[scalar-relativistic r2SCAN] isolated Ba⁰–Tl⁰ atom pair, lowest state found, E(AB) − E(A) − E(B) (remark: not checked against measurements; lacks spin-orbit coupling, which matters here): interatomic potential at 1.2 Å = 161.2 eV, interatomic potential at 1.3 Å = 108.7 eV, interatomic potential at 1.4 Å = 74.54 eV, interatomic potential at 1.5 Å = 51.75 eV, interatomic potential at 1.6 Å = 36.21 eV, interatomic potential at 1.8 Å = 17.87 eV